{"formula": "AuAg", "sg": "P-6m2", "case": "(11-20) surface, 10.1 Å film", "xc": "DFT (PBE)", "remark": "doubtful: it includes the strain energy of another functional's geometry", "surface energy [J/m2]": 0.94}
{"formula": "MoW2", "sg": "#67", "case": "(110) surface plane, 5.1-Å-thick slab", "xc": "DFT (PBE)", "remark": "doubtful: it includes the strain energy of another functional's geometry", "surface energy [J/m2]": 3.22}
{"formula": "LuNi2B2C", "sg": "I4/mmm", "case": "(100) surface, 6.9 Å film", "xc": "PET-MAD-S 1.6 (machine-learned potential)", "surface energy [J/m2]": 2.41}
{"formula": "CuAu-type NiPt", "case": "(110) surface plane, 5.8-Å-thick slab", "xc": "DFT (PBE)", "surface energy [J/m2]": 2.07}
{"formula": "Ti", "sg": "Fm-3m", "case": "(001) surface, 8.1 Å film", "xc": "PET-MAD-S 1.6 (machine-learned potential)", "surface energy [J/m2]": 1.72, "measured": "Ti (P63/mmc): mean surface energy 1.7 J/m²"}
{"formula": "FTaV", "sg": "#8", "case": "(010) surface plane, 6.1-Å-thick slab", "xc": "DFT (PBEsol)", "remark": "doubtful: it includes the strain energy of another functional's geometry", "surface energy [J/m2]": 1.96}
{"formula": "GaP6Sb", "sg": "#160", "case": "(11-20) surface plane, 18.2-Å-thick slab", "xc": "DFT (r2SCAN)", "remark": "doubtful: it includes the strain energy of another functional's geometry", "surface energy [J/m2]": 0.33}
{"formula": "ThCr2Si2-type Co2P2Sr", "case": "(101) surface plane, 7.1-Å-thick slab", "xc": "DFT (PBEsol)", "surface energy [J/m2]": 1.29}
{"formula": "zinc-blende GaSb", "case": "(110) surface plane, 17.3-Å-thick slab", "xc": "PET-OMAD-S (machine-learned potential)", "surface energy [J/m2]": 0.52}
{"formula": "CGe3", "sg": "#187", "case": "(11-20) surface plane, 9.1-Å-thick slab", "xc": "PET-OMat-S (machine-learned potential)", "surface energy [J/m2]": -0.10}
{"formula": "rock-salt CHf", "case": "(110) surface plane, 11.3-Å-thick slab", "xc": "DFT (LDA)", "surface energy [J/m2]": 4.09, "measured": "CHf (phase not stated): mean surface energy 1.825 J/m² (1773 K, multiphase equilibrium)"}
{"formula": "trigonal Te", "sg": "P3121", "case": "(0001) surface, 6.0 Å film", "xc": "revTPSS", "surface energy [J/m2]": 0.23}
{"formula": "ordered Mg0.5Zn0.5O", "sg": "#156", "case": "(11-20) surface plane, 6.6-Å-thick slab", "xc": "rigid-ion Morse (force field)", "surface energy [J/m2]": 1.27}
{"formula": "Ag3PS4", "sg": "Pmn21", "case": "(100) surface, 3.8 Å film", "xc": "LAK", "remark": "doubtful: it includes the strain energy of another functional's geometry", "surface energy [J/m2]": 0.43}
{"formula": "Cd2AsCl", "sg": "P3m1", "case": "(11-20) surface, 4.4 Å film", "xc": "WC", "remark": "doubtful: it includes the strain energy of another functional's geometry", "surface energy [J/m2]": 0.13}
{"formula": "Al2CoNi2Ti", "sg": "#38", "case": "(010) surface plane, 4.1-Å-thick slab", "xc": "SevenNet-l3i5 (machine-learned potential)", "surface energy [J/m2]": 1.58}
{"formula": "CClLaN2", "sg": "#11", "case": "(010) surface plane, 4.0-Å-thick slab", "xc": "DFT (PBEsol)", "surface energy [J/m2]": 0.47}
{"formula": "BCoFe", "sg": "#69", "case": "(110) surface plane, 3.5-Å-thick slab", "xc": "DFT (LDA)", "remark": "doubtful: it includes the strain energy of another functional's geometry", "surface energy [J/m2]": 3.39}
{"formula": "rock-salt ScN", "sg": "Fm-3m", "case": "(001) surface, 9.0 Å film", "xc": "PW91", "remark": "doubtful: it includes the strain energy of another functional's geometry", "surface energy [J/m2]": 1.28}
{"formula": "CoNiSi2Ti2", "sg": "#31", "case": "(100) surface plane, 7.3-Å-thick slab", "xc": "PW91", "remark": "doubtful: it includes the strain energy of another functional's geometry", "surface energy [J/m2]": 2.65}
{"formula": "PdTe2", "sg": "#205", "case": "(111) surface plane, 11.4-Å-thick slab", "xc": "DFT (r2SCAN)", "surface energy [J/m2]": 0.51}
{"formula": "HfO2", "sg": "P42/nmc", "case": "(100) surface, 9.0 Å film", "xc": "SCAN", "remark": "doubtful: it includes the strain energy of another functional's geometry", "surface energy [J/m2]": 1.81}
{"formula": "Pt2GeSi", "sg": "P4mm", "case": "(110) surface, 4.9 Å film", "xc": "DFT (PBEsol)", "surface energy [J/m2]": 0.82}
{"formula": "hcp Rh", "sg": "#194", "case": "(0001) surface plane, 4.3-Å-thick slab", "xc": "DFT (PBEsol)", "surface energy [J/m2]": 2.28}